Computed values

| crystal | space group | system | method | result |
|---|---|---|---|---|
| barium nickel phosphide (Ba₂NiP) | R3m, no. 160 | neutral Ni_P, 28-atom supercell, elemental reference states | DFT-PBEsol | formation energy 2.72 eV |
| lead titanium tin oxide (PbTi₂SnO₆) | Amm2, no. 38 | Mn_Ti, 1/8 substitution | DFT-HSE06 | calculated widest DOS gap near the Fermi level EF 1.713 eV; calculated energy of the lowest unoccupied state relative to the highest occupied state 1.713 eV; cell spin magnetic moment 3 μ_B; largest local spin magnetic moment μ_spin 2.543 μ_B |